Simulation summary

Calculations on a surface Al atom (bonded to 3 O, and to S of the adsorbate; 0.2 Å below the adsorbate-free surface's top heavy atom) beside intact adsorbed EtSH on bare a-Al2O3 surface (coverage 0.90 per nm²) with r²SCAN ΔSCF on r²SCAN+rVV10 geometries (remark: its lab check passed, but had no case like this; one small patch, and a learned potential made the glass; at best metastable, as a reacted form is lower) yield an Al 2p3/2 relative binding energy (substrate line set to zero) of -0.70 eV, an Al 2p3/2 core-level shift excluding final-state screening, relative to the same line of the substrate of -0.86 eV and a final-state component of the Al 2p3/2 CLS (referenced to the substrate line) of 0.16 eV.

Calculations on an extra H atom in amorphous Ru72B28 (in one cell, at the most stable site, with nearby atoms Ru 1.88, Ru 1.91, Ru 1.91, Ru 1.97, Ru 2.29 Å away, without zero-point energy) with r2SCAN (remark: this method missed its lab check on diffusion barriers; a learned potential made the glass) yield a solution energy E_sol at the lowest-energy site (per atom, referenced to H2 gas) of 0.16 eV.

With r²SCAN+rVV10, we obtain for a shorted capacitor of tetragonal (P4mm) BaTiO3 (001) on SrO-ended SrRuO3(001) and under SrO-ended SrVO3(001) (17 cation planes thick, ending in TiO2, cubic perovskite SrRuO3 and cubic perovskite SrVO3 strained to fit the film, abrupt single-domain model, polarized away from the top interface, reached by spontaneous reversal from the opposite polarity) (remark: not checked against measurements; sensitive to spin; a band edge is near the Fermi level in r2SCAN+rVV10, so carriers may spill into the film) an electric displacement at the centre of the film of 29.9 μC cm⁻².

Calculations on vacancy-compensated Gd-doped Pca2₁ HfO2, Gd on 6.25% of cation sites and vacancies on 1.56% of O sites ((111) film at -2% biaxial strain, one quasi-random Hf30Gd2O63 cell, uniform polarization reversal through the tetragonal structure) with r²SCAN+rVV10 (remark: not checked against measurements) yield a ferroelectric switching barrier of 61.5 meV per formula unit, a reaction energy of polarization switching, E_final − E_initial, without dopant rearrangement of 28.5 meV per formula unit, a ferroelectric polarization Ps along c, half of the total reversal 2P_s of 52.1 μC cm⁻² and a spontaneous polarization Ps perpendicular to the film plane of 31.1 μC cm⁻².

With HISS, we obtain for an iron atom occupying an yttrium lattice site (Fe_Y) in bixbyite Y2O3 (on the Y site with 6 O neighbours at a mean 2.28 Å, net spin 4 μB at charge +1 and 5 μB at charge 0) (remark: the host also self-traps holes; such values missed their lab check) a vertical optical ionization energy, hole to the valence band, initial charge state +1 of 2.52 eV.

With r²SCAN+rVV10, we obtain for an adsorbed gold cluster of 6 atoms on single-layer MoTe2 (lowest flat-lying form) (remark: the flat form isn't level) a shortest Au-Au distance in the cluster of 2.62 Å, a shortest distance to a surface Te atom of 2.72 Å, an overall charge state of the cluster from Bader charge analysis of -0.59 e, a net spin magnetization of the cluster by Hirshfeld partitioning of 0.0 μ_B and an adhesion energy relative to the free cluster frozen in its supported geometry (positive = bound) of 3.24 eV.

With r2SCAN, we obtain for a Ga atom (bonded to 4 O; 3.69 Å from the defect) at an O vacancy holding two H (charge 0; as two H on metals; the missing O was bonded to 1 Ga and 3 Zn; nearest metals Zn at 1.6 Å, Ga at 2.0 Å, Zn at 2.2 Å, Zn at 2.3 Å and Ga at 3.3 Å) in amorphous Ga-Zn-O with Ga:Zn = 1:5 (remark: not checked against measurements; a learned potential made the glass; with the core hole its sign may differ) an initial-state Ga 1s core-level shift (CLS) from the mean Ga binding energy in the defect-free film of 0.03 eV and a Ga 1s binding energy shift in the initial-state approximation, relative to the same atom without the defect of -0.12 eV.

Calculations on a single Mg atom adsorbed at a close-packed step of W(110) with PBEsol (remark: the same calculation in r2SCAN+rVV10 missed its lab check on metal adatoms) yield an energy change on adsorbing a free atom at the step's foot (negative if bound) of -2.872 eV.

With HSE06, we obtain for a rhenium atom occupying a gallium lattice site (Re_Ga) in cubic GaP (net spin 0 μB at charge 0 and 1 μB at charge -1) an acceptor level (0/−1) above Ev of 1.81 eV and an acceptor level (0/−1) below Ec of 0.45 eV.

Calculations on an O atom (bonded to 1 In and 2 Ga; 3.89 Å from the defect) at an O vacancy with one H 3.7 Å away (charge -1; as H on metal; the missing O was bonded to 2 In and 1 Ga; the metals nearest to the vacant site are In at 2.0 Å, In at 2.0 Å, In at 3.4 Å, In at 3.4 Å and In at 3.5 Å) in amorphous In-Ga-O with In:Ga = 3:1 with HSE06 on r²SCAN geometries (remark: such values missed their lab check; a learned potential made the glass; metals trap two of the electrons, and in HSE06 such forms are almost never as stable as charge +1) yield a ¹⁷O quadrupolar coupling constant C_Q of 5.20 MHz.

Calculations on the reaction AsH2C(CH3)3(g) → AsHC(CH3)3* + H* (dissociative adsorption) at the two atoms of one dimer (bare As and bare As) on pristine GaAs(001) c(4×4)β (the dimer is the middle one of its block, 1.28 nm² cell) with r²SCAN+rVV10 (remark: other bonds change too) yield an As-As bond length of the newly formed bond in the product of 2.47 Å and a new H-As bond length in the product of 1.56 Å.

With transition-state theory with Eckart tunneling on ωB97M-V//ωB97X-D3(BJ), we obtain for the gas-phase ligand exchange AlH(CH3)2 + SiF4 → AlH(CH3)F + SiF3CH3 (remark: not checked against measurements) a high-pressure-limit log₁₀(reaction efficiency per collision) at 100 °C of -9.9, a high-pressure-limit log₁₀(reaction efficiency per collision) at 200 °C of -8.9, a high-pressure-limit log₁₀(reaction efficiency per collision) at 300 °C of -8.3 and a high-pressure-limit log₁₀(reaction efficiency per collision) at 400 °C of -7.8.

With PBEsol ΔSCF on r²SCAN+rVV10 geometries, we obtain for a C atom (in C2H3O2; bonded to 3 H and C) of the adsorbed product of the step OH* + AcOH → OAc* + H2O on La2O3(0001) (hexagonal, hydroxylated, 10.0 OH/nm²) (coverage 0.83 per nm²) (remark: its lab check passed, but had no case like this; one of several forms of this termination; the surface is metastable, as it has a lower form; the product may have lower forms; a little less sure, as it converged slowly) a C 1s core ionization energy (relative to the vacuum level of the surface with no adsorbate, calibrated using one experimental peak) of 289.68 eV.

Calculations on a beryllium atom occupying a gallium lattice site adjacent to a vacancy on the arsenic sublattice (Be_Ga–V_As) in CuAu-I ordered InGaAs2 (In and Ga in alternate (001) planes (the real alloy is mostly random), charge 0, atom: In with 3 As at 2.68 to 2.75 Å and 1 In at 3.02 Å, 2.1 Å from the defect) with PBEsol ΔSCF on r²SCAN geometries (remark: such values missed their lab check, which had only other elements; one k-point can split like atoms by about 0.3 eV) yield a ΔBE(In 3d) vs. defect-free bulk of -0.07 eV.

With r²SCAN+rVV10//rev-vdW-DF2, we obtain for the dissociation of adsorbed HCOOH to adsorbed HCO and OH on the Mo(110) surface with N(CH3)2 preadsorbed at a coverage of 4.5 nm⁻² (1.12 nm² cell) (remark: the same calculation in rev-vdW-DF2 missed its lab check on clean surfaces' barriers; the layer rearranges into a higher form than its reference, and a lower one may exist; any barrier to entering the layer is left out) an apparent activation barrier, referenced to the gas-phase reactant of -0.74 eV.

Calculations on an O vacancy in the near-interface region of La-doped HfO2/SiO2 on Si(001) (1.0 Å into the amorphous HfO2 from interface 2, the first interface of SiO2 with HfO2, total charge +1, reaction: H in the O vacancy → the vacancy + H on a nearby anion) with HSE06 (remark: one path at one site in one model; an end point may not be fully relaxed; may include a change elsewhere in the stack; the path dips below its start; not checked against measurements) yield a ΔE‡ (forward) of 1.30 eV and a ΔE_rxn of 0.64 eV.

With HSE06, we obtain for an As dangling bond (backed by one As, one Ga and one In) with added SH near the interface of Al2O3 on As-terminated In0.5Ga0.5As(001) (0.9 Å into the In0.5Ga0.5As from interface 1, the upper As-terminated (001) face of In0.5Ga0.5As against Al2O3) (remark: one site in one model; one charge is only metastable; a lower structure may be missing; the passivant also bonds to other atoms; the passivant doesn't stay bonded at the defect; the defect moves or rebonds away from this site; this method missed its lab check) a (0/-1) charge transition level above the VBM of In0.5Ga0.5As of 0.80 eV and a (0/-2) charge transition level above the VBM of In0.5Ga0.5As of 0.68 eV.

Calculations on polar orthorhombic (Pca21) Hf0.5Zr0.5O2 with Zn on 3.12% of the cation sites and compensating vacancies on 1.56% of the O sites (clamped to the polar phase's (111) plane at +2% biaxial strain, in its own lowest orientation, one quasi-random Zr16Hf15ZnO63 cell) with HSE06 on r²SCAN+rVV10 geometries (remark: not checked against measurements) yield a computed band gap (counting any defect levels) of 5.12 eV.

Calculations on a Cl atom (bonded to Ti of the surface) of reacted SiMe2Cl2 (split into C2H6ClSi (on Ti) and Cl (on Ti)) on clean (100)-oriented TiN surface (coverage 0.86 per nm²) with r²SCAN+rVV10 (remark: other products may be lower) yield an adsorbate–substrate bond distance d(Cl–Ti) of 2.36 Å and a height relative to the topmost heavy atom of the surface before adsorption of 2.4 Å.

With r²SCAN on HSE06 geometries, we obtain for a rhodium atom occupying a magnesium lattice site (Rh_Mg) in MgO in Fm-3m, no. 225 (charge 0, spin 1/2, about D4h symmetry, nucleus: Rh with 6 O at 2.12 to 2.28 Å, part of the defect and with the most spin) (remark: transition-metal guests' couplings missed their lab check; the orbital term is left out, and may be large) an A_iso(¹⁰³Rh) of 61.9 MHz and an anisotropic ¹⁰³Rh hyperfine constant b (A∥ = a + 2b) of -24.5 MHz.

With HSE06 (relaxed in HSE06), we obtain for interstitial H in amorphous In-Si oxide (In:Si = 5:1) (155-atom sample no. 3) (remark: a learned potential made the glass; the activation energy is too high, to judge by measurements on In-Ga-Zn oxides) a long-range migration enthalpy Em from the ground-state site, q = +1 of 1.48 eV.

With HISS, we obtain for a nitrogen interstitial defect (N_i) in HfZrO4 in Pc, no. 7 (net spin 0 μB at charge +3 and 1 μB at charge +2, in a metastable form at charge +2) (remark: such values missed their lab check) a vertical emission energy for recombination of a conduction band electron with the defect in charge state +3 of 0.27 eV.

Calculations on an O atom (neighbours Ga at 1.83 Å (which has 3 O), Ga at 1.89 Å (3 O), Ga at 2.01 Å (6 O); 2.16 Å from the defect) at an O vacancy with one H 2.9 Å away (charge 0; as H on metal; the missing O was bonded to 3 Ga; the metals nearest to the vacant site are Ga at 1.4 Å, Ga at 1.8 Å, Ga at 2.6 Å, Ga at 3.4 Å and Ga at 3.5 Å) in amorphous Ga2O3 (a-Ga2O3) with r2SCAN (remark: a learned potential made the glass; this form is never the stable one in HSE06) yield a s-orbital spin population in the atom's PAW sphere of 0.005 electrons and an atomic p spin population (PAW sphere) of 0.067 electrons.

With ωB97M-V//ωB97X-D3(BJ), we obtain for the gas-phase ion-pair formation e⁻ + Zr(OMe)3(OSiMe3) → Zr(OMe)2(OSiMe3)⁺ (rearranged) + OCH3⁻ + e⁻ (remark: not checked against measurements) a thermochemical threshold at 0 K of 9.04 eV.

Calculations on the etch step (*N)SiF3 + HF(g) + HF(g) → *NH + HF(g) + SiF4(g) (HF breaking the last Si-N back bond, with a second HF as the proton's relay; once the site has reacted with 2 HF) on β-Si3N4(0001) with surface group densities of 6.0 nm⁻² for OH and 6.0 nm⁻² for NH (1.50 nm² cell) with r²SCAN+rVV10 (remark: the surface is metastable, as it has a lower form) yield a ZPE correction to the transition-state energy relative to the separated reactants of 0.08 eV and a change in zero-point energy from isolated reactants to isolated products of 0.08 eV.

Calculations on an adsorbed zinc cluster of 6 atoms on single-layer MoS2 (lowest flat-lying form) with r²SCAN+rVV10 yield a shortest Zn-Zn distance in the cluster of 2.54 Å, a shortest distance to a surface S atom of 2.89 Å, an overall charge state of the cluster from Bader charge analysis of 0.70 e, a net spin magnetization of the cluster by Hirshfeld partitioning of 0.0 μ_B and an adhesion energy relative to the free cluster frozen in its supported geometry (positive = bound) of 2.05 eV.

With PBEsol, we obtain for zincblende Al0.75Sc0.25N with 2.08% of the cations replaced by Hf and 2.08% of the anions by C (stress-free, one quasi-random Al35Sc12HfCN47 cell) (remark: the same calculation in HSE06 missed its lab check) a computed band gap (counting any defect levels) of 2.23 eV.

Calculations on the band of the skeletal bend at Mo bonded to Cl, two O and Si (mixed with the motion of the slab's own bonds; one mode per cell) at the reacting site after the step Si-H* + MoO2Cl2 → Si-MoO2Cl* + HCl on Si(111) with a full monolayer of H in on-top sites (1.2 nm² cell) with PBEsol (remark: not checked against measurements; the product may have lower forms; less sure, as it couples to atoms that were held; rough, from few k-points) yield an IIR per cell (in-plane, x + y) of 1.4 km/mol.

With r2SCAN, we obtain for a cadmium atom occupying a hafnium lattice site (Cd_Hf) in monoclinic HfO2 in P2_1/c, no. 14 (charge 0, atom: Cd with 6 O at 2.14 to 2.42 Å, part of the defect) a ground-state Bader charge of Cd of 1.34 e.

Calculations on Si(OH)3-OSi(CH3)3 (cluster model of a silylated oxide or low-k film) undergoing Si-O bond cleavage by H3PO4 in water (3 further explicit waters, etchant at 1 mol/L, associative path) with PBE0-D3(BJ)/SMD//B3LYP-D4 (remark: this method missed its lab check; in ωB97M-V/SMD it lies below a neighboring minimum, so is no barrier from that side) yield a Gibbs free energy of the first transition state (Si-O bond formation) relative to the separated reactants at 25 °C of 64.8 kJ mol⁻¹ and a free energy of TS5 (Si-O bond breaking) at 25 °C with respect to the separated reactants of 70.8 kJ mol⁻¹.

Calculations on a free-standing (110) film of 6 cation layers cut from rutile (P42/mnm) TiO2 (2×1 cell, bare, doped with 2 N for O and 1 O vacancy per 38 Å² cell, dopants in the outermost cation layer) with one-shot HSE06 on r²SCAN+rVV10 orbitals and geometries (remark: not checked against measurements; the k-mesh can miss a band edge) yield an ionization energy of the surface near the dopants of 7.08 eV and an ionisation potential of the surface furthest from the dopants of 7.89 eV.

With RPBE on rescaled r²SCAN geometries, we obtain for a substrate-free layer, 1.48 nm thick, parallel to the (110) plane of OsAl in Pm-3m, no. 221 (7 atomic layers) (remark: this method missed its lab check on elements' work functions) a work function of 4.73 eV.